{"formula": "ordered Ga0.5Al0.5Sb", "sg": "P-4m2", "case": "boron substituting for aluminum (BAl), ordered structure, atoms exchanged with the bulk elements", "xc": "r2SCAN+rVV10 with HSE06 band edges", "remark": "not checked against measurements", "formation energy with Fermi level in mid gap [eV]": 1.89, "most stable charge with Fermi level in mid gap [e]": 0.00}